Computed values

| formula | symmetry | system | method | remark | result |
|---|---|---|---|---|---|
| CrAl8 | I4/mmm | - | PBEsol | - | density of states within about 0.2 eV of the Fermi level 0.532 states/eV per atom; spin polarisation near the Fermi level -1.55 %; largest spin moment on one atom 2.225 μB |
| La2PdZn | P21/m | - | PBEsol | - | density of states within about 0.2 eV of the Fermi level 0.939 states/eV per atom; shear modulus (Hill average) 10.85 GPa; Young's modulus (Hill average) 30.41 GPa; Poisson's ratio (Hill average) 0.401; longitudinal speed of sound in a polycrystal 2.978 km/s; transverse speed of sound in a polycrystal 1.212 km/s |
| Mg3Zn9Al2 | Immm | (010) surface, 9.5 Å film | HSE06 | doubtful | density of states within about 0.2 eV of the Fermi level 0.276 states/eV per atom |
| Ru3TaGe2 | - | film with its surfaces parallel to the (101) planes, about 11 Å thick (on the ordered crystal's own axes), with Pt for the outermost Ru | r2SCAN | - | density of states within about 0.2 eV of the Fermi level 0.422 states/eV per atom |
| VMo4Ir5 | P4/mmm | - | vdW-DF-cx | - | density of states within about 0.2 eV of the Fermi level 0.703 states/eV per atom |
| rhombohedral ScLaSe2 (11-20) | R-3m | 4.0 Å film | PBEsol | doubtful | density of states within about 0.2 eV of the Fermi level 1.021 states/eV per atom |
| Ni5Si | - | film with its surfaces parallel to the (010) planes, about 11 Å thick | LDA | - | density of states within about 0.2 eV of the Fermi level 1.499 states/eV per atom; spin polarisation near the Fermi level -1.34 %; largest spin moment on one atom 0.012 μB |
| monoclinic Ga2AgLa8 (010) | C2/m | 7.7 Å film | HSE06 | - | density of states within about 0.2 eV of the Fermi level 0.919 states/eV per atom |
| Sr2Cu3Al6 | P-62m | (10-10) surface, 13.4 Å film | r2SCAN+D3(BJ)-ATM | - | density of states within about 0.2 eV of the Fermi level 0.335 states/eV per atom |
| trigonal SnNbHfS6 | P312 | atomically thin sheet, 2 layers | LDA | - | density of states within about 0.2 eV of the Fermi level 0.231 states/eV per atom |
| rhombohedral Cu3Ag (11-20) | R-3m | 6.6 Å film | r2SCAN+D3(BJ)-ATM | doubtful | density of states within about 0.2 eV of the Fermi level 0.251 states/eV per atom |
| hexagonal Sn5NiY3 (10-10) | P-62m | 13.3 Å film | LDA | - | density of states within about 0.2 eV of the Fermi level 0.538 states/eV per atom |
| rhombohedral Y3C2 (11-20) | R-3m | 3.6 Å film | vdW-DF3-opt2 | - | density of states within about 0.2 eV of the Fermi level 0.639 states/eV per atom |
| AuPd2Ca3 | - | film with its surfaces parallel to the (110) planes, about 7 Å thick, with Cu for the outermost Au | HSE06 | - | density of states within about 0.2 eV of the Fermi level 0.273 states/eV per atom |
| CuPdHf | - | film with its surfaces parallel to the (110) planes, about 7 Å thick, with Mn for the outermost Cu | HSE06 | - | density of states within about 0.2 eV of the Fermi level 0.493 states/eV per atom; spin polarisation near the Fermi level -16.39 %; largest spin moment on one atom 4.239 μB |
| Zr3Co2Cu3 | P-62m | (10-10) surface, 17.0 Å film | PBEsol | - | density of states within about 0.2 eV of the Fermi level 0.909 states/eV per atom |